Calculated properties

| Formula | Symmetry | Method | Zero-frequency electronic refractive index | Electronic part of the relative permittivity (ε_el) | Refractive index at a wavelength of 589 nm | Long-wavelength Δn | Birefringence value (Δn) at λ = 589 nm | Abbe no. |
|---|---|---|---|---|---|---|---|---|
| DyBiBr6 | C2 | r2SCAN+rVV10 shifted to the HSE06 gap | 2.07 | 4.30 | 2.16 | 0.053 | 0.063 | 16 |